Computed values

When a Ga atom (neighbours O at 1.93, 1.95, 1.98 and 2.02 Å; H at 1.56 Å; nearest metal Ga at 3.01 Å; 1.56 Å from the defect) at interstitial H (charge -1; as H on metal; nearest metals Ga at 1.6 Å, Zn at 2.5 Å, Ga at 2.7 Å, In at 2.9 Å and In at 3.3 Å) in amorphous multicomponent oxide with In, Ga and Zn cations in a mole ratio of 1:4:1 is calculated with LAK on r2SCAN geometries (remark: such values missed their lab check; a learned potential made the glass; usually not the lowest form at this charge), the ⁷¹Ga NMR quadrupolar coupling parameter C_Q is -22.9 MHz and the quadrupolar asymmetry is 0.56.
We ran HSE06 on r2SCAN geometries on a Ga atom (bonded to 4 O at 1.85 to 1.93 Å) in amorphous multicomponent oxide with In, Ga and Zn cations in a mole ratio of 2:1:1 (pristine, quenched model 4) (remark: such values missed their lab check; a learned potential made the glass) and found that its ⁷¹Ga NMR quadrupolar coupling parameter C_Q is 15.0 MHz.
When a Ga atom (bonded to 4 O; 2.77 Å from the defect) at interstitial H (charge +1; as a hydroxyl; nearest metals Zn at 2.4 Å, Ga at 2.4 Å, In at 2.4 Å, Ga at 2.8 Å and In at 2.8 Å) in amorphous multicomponent oxide with In, Ga and Zn cations in a mole ratio of 1:2:1 is calculated with DFT (r2SCAN) (remark: such values missed their lab check; a learned potential made the glass), the ⁷¹Ga NMR quadrupolar coupling parameter C_Q is -11.8 MHz and the quadrupolar asymmetry is 0.22.
We ran HSE06 on r2SCAN geometries on a Ga atom (bonded to 4 O; 3.75 Å from the defect) at an O vacancy (charge 0; the missing O was bonded to 1 Ga and 2 Zn; nearest metals Zn at 1.6 Å, Ga at 1.6 Å, Zn at 2.2 Å, Zn at 2.6 Å and Ga at 3.3 Å) in amorphous multicomponent oxide with In, Ga and Zn cations in a mole ratio of 1:3:6 (remark: such values missed their lab check; a learned potential made the glass) and found that its ⁷¹Ga NMR quadrupolar coupling parameter C_Q is -9.6 MHz.
When a Ga atom (bonded to 4 O at 1.78 to 1.91 Å) in a-InGaZnO4 obtained at a quenching rate of 3 K ps⁻¹ (pristine, quenched model 8) is calculated with LAK on r2SCAN geometries (remark: such values missed their lab check; a learned potential made the glass), the ⁷¹Ga NMR quadrupolar coupling parameter C_Q is -20.3 MHz.
When a Ga atom (bonded to 4 O; to 5 O without the defect; 2.31 Å from the defect) at an O vacancy (charge 0; the missing O was bonded to 3 Ga; nearest metals Ga at 1.4 Å, Ga at 1.6 Å, Ga at 2.3 Å, Zn at 3.2 Å and Ga at 3.3 Å) in amorphous gallium zinc oxide with an atomic Ga:Zn ratio of 2:1 is calculated with DFT (r2SCAN) (remark: such values missed their lab check; a learned potential made the glass; the sign means little, as η is near 1), the ⁷¹Ga NMR quadrupolar coupling parameter C_Q is 14.2 MHz and the quadrupolar asymmetry is 0.90.
When a Ga atom (with a share of the trapped electrons; neighbours O at 1.88, 1.90 and 1.91 Å; nearest metal Zn at 2.68 Å; 1.43 Å from the defect) at an O vacancy (charge 0; the missing O was bonded to 1 Ga and 3 Zn; nearest metals Ga at 1.4 Å, Zn at 1.7 Å, Zn at 2.0 Å, Zn at 2.2 Å and In at 2.9 Å) in amorphous multicomponent oxide with In, Ga and Zn cations in a mole ratio of 1:1:2 is calculated with DFT (r2SCAN) (remark: such values missed their lab check; a learned potential made the glass), the ⁷¹Ga NMR quadrupolar coupling parameter C_Q is 10.7 MHz and the quadrupolar asymmetry is 0.15.
When a Ga atom (bonded to 4 O; 3.14 Å from the defect) at an O vacancy holding one H (charge +1; as H on metal; the missing O was bonded to 2 In and 2 Zn; nearest metals Zn at 1.8 Å, In at 2.2 Å, Zn at 2.6 Å, In at 3.1 Å and Ga at 3.1 Å) in amorphous multicomponent oxide with In, Ga and Zn cations in a mole ratio of 3:1:1 is calculated with HSE06 on r2SCAN geometries (remark: such values missed their lab check; a learned potential made the glass), the ⁷¹Ga NMR quadrupolar coupling parameter C_Q is 9.4 MHz.
We ran LAK on r2SCAN geometries on a Ga atom (bonded to 4 O; to 5 O without the defect; 3.35 Å from the defect) at interstitial H (charge -1; as H on metal; nearest metals Zn at 1.7 Å, Zn at 1.7 Å, In at 3.0 Å, In at 3.2 Å and Ga at 3.3 Å) in amorphous In-Ga-Zn oxide (In:Ga:Zn = 3:1:2) (remark: such values missed their lab check; a learned potential made the glass; the structure isn't a minimum in HSE06; usually not the lowest form at this charge; includes a lasting rearrangement of the glass) and found that its ⁷¹Ga NMR quadrupolar coupling parameter C_Q is -13.2 MHz.
When a Ga atom (bonded to 4 O; 3.79 Å from the defect) at an O vacancy holding one H (charge -1; as H on metal; the missing O was bonded to 3 Ga; nearest metals Ga at 1.8 Å, Ga at 1.9 Å, Ga at 2.4 Å, Ga at 3.3 Å and Ga at 3.6 Å) in Ga2O3 in the amorphous state is calculated with DFT (r2SCAN) (remark: such values missed their lab check; a learned potential made the glass; metals trap two of the electrons, and in HSE06 such forms are almost never as stable as charge +1; the sign means little, as η is near 1), the ⁷¹Ga NMR quadrupolar coupling parameter C_Q is -18.5 MHz and the quadrupolar asymmetry is 0.92.
When a Ga atom (bonded to 4 O at 1.82 to 1.86 Å) (the higher in coupling of 2 such) in amorphous indium gallium oxide with an atomic In:Ga ratio of 3:1 (pristine, quenched model 4) is calculated with r2SCAN with semicore states (remark: such values missed their lab check; a learned potential made the glass), the ⁷¹Ga NMR quadrupolar coupling parameter C_Q is 15.5 MHz.
We ran LAK on r2SCAN geometries on a Ga atom (bonded to 4 O at 1.83 to 1.88 Å) in amorphous multicomponent oxide with In, Ga and Zn cations in a mole ratio of 1:1:4 (pristine, quenched model 1) (remark: such values missed their lab check; a learned potential made the glass) and found that its ⁷¹Ga NMR quadrupolar coupling parameter C_Q is 13.2 MHz.
When a Ga atom (bonded to 4 O at 1.82 to 1.86 Å) in amorphous In-Ga-Zn oxide (In:Ga:Zn = 2:2:1) (defect-free, quenched sample 1) is calculated with HSE06 on r2SCAN geometries (remark: such values missed their lab check; a learned potential made the glass), the ⁷¹Ga NMR quadrupolar coupling parameter C_Q is -15.1 MHz.
When a Ga atom (bonded to 5 O and 1 H; to 4 O without the defect; 1.84 Å from the defect) at an O vacancy holding one H (charge +1; as H on metal; the missing O was bonded to 3 Ga; nearest metals Ga at 1.8 Å, Ga at 2.0 Å, Ga at 2.0 Å, Zn at 3.2 Å and Ga at 3.4 Å) in amorphous gallium zinc oxide with an atomic Ga:Zn ratio of 5:1 is calculated with DFT (r2SCAN) (remark: such values missed their lab check; a learned potential made the glass; includes a lasting rearrangement of the glass), the ⁷¹Ga NMR quadrupolar coupling parameter C_Q is -20.5 MHz and the quadrupolar asymmetry is 0.74.
When a Ga atom (with a share of the trapped electrons; neighbours O at 1.89, 1.91 and 2.02 Å; nearest metal Ga at 2.43 Å; 3.52 Å from the defect) at interstitial H (charge -1; as a hydroxyl; nearest metals Ga at 2.5 Å, In at 2.6 Å, Ga at 2.7 Å, Ga at 3.0 Å and Ga at 3.1 Å) in amorphous indium gallium oxide with an atomic In:Ga ratio of 1:5 is calculated with HSE06 on r2SCAN geometries (remark: such values missed their lab check; a learned potential made the glass; metals trap two of the electrons, and in HSE06 such forms are almost never as stable as charge +1), the ⁷¹Ga NMR quadrupolar coupling parameter C_Q is -34.1 MHz and the quadrupolar asymmetry is 0.45.
When a Ga atom (bonded to 4 O; 3.28 Å from the defect) at interstitial H (charge -1; as H on metal; nearest metals Zn at 1.7 Å, Zn at 1.7 Å, Zn at 2.4 Å, Zn at 3.1 Å and In at 3.1 Å) in amorphous multicomponent oxide with In, Ga and Zn cations in a mole ratio of 1:3:2 is calculated with HSE06 on r2SCAN geometries (remark: such values missed their lab check; a learned potential made the glass; usually not the lowest form at this charge), the ⁷¹Ga NMR quadrupolar coupling parameter C_Q is -24.7 MHz.
When a Ga atom (with a share of the trapped electrons; neighbours O at 1.83, 1.87 and 1.96 Å; nearest metal Ga at 2.48 Å; 2.41 Å from the defect) at an O vacancy holding one H (charge -1; as H on metal; the missing O was bonded to 2 Ga and 1 Zn; nearest metals Ga at 1.9 Å, Zn at 1.9 Å, Ga at 2.4 Å, Zn at 3.2 Å and Ga at 3.3 Å) in amorphous gallium zinc oxide with an atomic Ga:Zn ratio of 1:1 is calculated with LAK on r2SCAN geometries (remark: such values missed their lab check; a learned potential made the glass; metals trap two of the electrons, and in HSE06 such forms are almost never as stable as charge +1), the ⁷¹Ga NMR quadrupolar coupling parameter C_Q is -22.8 MHz and the quadrupolar asymmetry is 0.59.
We ran LAK on r2SCAN geometries on a Ga atom (bonded to 4 O at 1.81 to 1.90 Å) (the higher in coupling of 2 such) in amorphous indium gallium oxide with an atomic In:Ga ratio of 1:2 (pristine, quenched model 1) (remark: such values missed their lab check; a learned potential made the glass) and found that its ⁷¹Ga NMR quadrupolar coupling parameter C_Q is 15.7 MHz.
When a Ga atom (bonded to 5 O; 3.87 Å from the defect) at an O vacancy holding one H (charge -1; as H on metal; the missing O was bonded to 3 In and 1 Ga; nearest metals In at 1.6 Å, In at 1.7 Å, In at 2.5 Å, In at 3.3 Å and In at 3.4 Å) in amorphous multicomponent oxide with In, Ga and Zn cations in a mole ratio of 4:1:1 is calculated with LAK on r2SCAN geometries (remark: such values missed their lab check; a learned potential made the glass; it may ionize in a larger cell; metals trap two of the electrons, and in HSE06 such forms are almost never as stable as charge +1), the ⁷¹Ga NMR quadrupolar coupling parameter C_Q is 14.5 MHz.